{"formula": "AgCuS4", "sg": "P2/m", "xc": "r²SCANh", "E_form [eV per atom]": -0.09}
{"formula": "CaNiAl2H", "sg": "Pmn21", "case": "no spin", "xc": "r2SCAN", "E_form [eV per atom]": -0.43}
{"formula": "Li8Ga3", "sg": "R-3m", "xc": "PBE", "E_form [eV per atom]": -0.24}
{"formula": "Ti2CdC", "sg": "P63/mmc", "xc": "r2SCAN", "E_form [eV per atom]": -0.63}
{"formula": "ScIr3", "sg": "P63/mmc", "xc": "PBE", "E_form [eV per atom]": -0.54}
{"formula": "orthorhombic U6Se5S7", "sg": "#38", "xc": "r2SCAN", "E_form [eV per atom]": -1.72}
{"formula": "rhombohedral VSiF6", "sg": "#148", "xc": "r²SCAN+U", "E_form [eV per atom]": -3.29}
{"formula": "monoclinic RaSr2Bi2", "sg": "#15", "xc": "r²SCAN+rVV10", "E_form [eV per atom]": -1.00}
{"formula": "orthorhombic cesium trifluorostannate (CsSnF3)", "sg": "#63", "xc": "rev-vdW-DF2", "E_form [eV per atom]": -2.62}
{"formula": "monoclinic LaLuOSe2", "sg": "#11", "xc": "r²SCAN+rVV10", "E_form [eV per atom]": -2.86}
{"formula": "trigonal PrMg3Te4", "sg": "#156", "xc": "r2SCAN", "E_form [eV per atom]": -1.18}
{"formula": "orthorhombic ZrVNiB6", "sg": "#51", "xc": "r2SCAN", "E_form [eV per atom]": -0.65}
{"formula": "alpha-cristobalite germanium oxide", "sg": "#92", "xc": "PBE", "E_form [eV per atom]": -1.58, "experiment": "GeO2 (phase not stated): formation enthalpy -580 kJ/mol, or -2.004 eV/atom (298 K)"}
{"formula": "trigonal Hg3As2O6", "sg": "#162", "xc": "r²SCAN+rVV10", "E_form [eV per atom]": -0.94}
{"formula": "GeSiH2Cl6", "sg": "Pmn21", "xc": "PBE0", "E_form [eV per atom]": -0.91}
{"formula": "orthorhombic Rb2SrMgP2", "sg": "#72", "xc": "r²SCAN+rVV10", "E_form [eV per atom]": -0.81}